Computed values

Compound	Symmetry	Theory	Remark	Result	measured
LiSbSe<sub>2</sub>	Pnnm	r2SCAN+rVV10	-	atomic volume 23 Å^3/atom	-
Na<sub>2</sub>CaZn<sub>3</sub>As<sub>4</sub>	Imm2	PBEsol, Reuss's bound at 300 K	-	PBEsol-calculated K<sub>Reuss</sub> at 300 K 41.1 GPa	-
Ca<sub>2</sub>AsI	R-3m	DFT (PBE)	-	mass density 3.72 g/cc; decomposition energy ΔE<sub>d</sub> (compound minus competing phases) -46 meV atom⁻¹; cohesive energy 3.44 eV atom⁻¹	-
Zr3Si2B4	Immm	DFT (PBE)	-	atomic volume 12 Å^3/atom	-
Na<sub>2</sub>CuMgF<sub>7</sub>	Imma	DFT (r2SCAN)	-	magnetic moment 0.0 μB/atom	-
CsNp<sub>2</sub>O<sub>7</sub>	P4/nmm	DFT (r2SCAN)	the magnetic order is undecided	magnetic moment 0.1 μB/atom	-
Cs<sub>2</sub>AgCrBr<sub>6</sub>	Fm-3m	r2SCAN+rVV10	-	E<sub>f</sub> -1.4 eV atom⁻¹	-
MnO	P1	r2SCAN+U	-	E<sub>f</sub> -1.8 eV atom⁻¹	MnO (manganosite, Fm-3m): formation enthalpy -385.22 kJ/mol (298 K, calorimetry)
GdPt2Si	Pnma	DFT (r2SCAN)	-	atomic volume 18 Å^3/atom	-
Ca<sub>4</sub>Ta<sub>2</sub>O<sub>9</sub>	P3	DFT (r2SCAN)	-	E<sub>f</sub> -3.3 eV atom⁻¹	-
TiNbTc	Pnma	DFT (r2SCAN)	-	theoretical energy band gap 0.0 eV	-
LiCaFeF<sub>6</sub>	P-31c	r2SCAN+U	-	mass density 3.24 g/cc; decomposition energy ΔE<sub>d</sub> (compound minus competing phases) -10 meV atom⁻¹	-